Calculated properties

formula; symmetry; method; electrons per atom (filled shells, Ni 3d); band centre from the valence band top (filled shells, Ni 3d) [eV]; electrons per atom (filled shells, Pd 4d); band centre from the valence band top (filled shells, Pd 4d) [eV]; electrons per atom (filled shells, F 2p); band centre from the valence band top (filled shells, F 2p) [eV]
MgNiPdF6; P4_2nm; r²SCAN+U; 8.1; -2.55; 8.3; -1.64; 5.7; -4.04